hexagonal Hf5TiS6 [P-62m] (biaxially strained by +1% in the (0001) plane) was studied in DFT (PBEsol), where its volume equals 17 Å³ per atom.

Within HSE06 hybrid DFT, tetragonal LaZr2Ir2 [I4/mmm] (at 2 GPa) is found to have a calculated band gap of 0.0 eV.

Within vdW-DF, tetragonal LaIrAl5 [P4/mmm] is found to have a calculated band gap of 0.0 eV.

hexagonal Sc2O [P6_3mc] was studied in r2SCAN meta-GGA, where its energy of formation equals -2.1 eV per atom.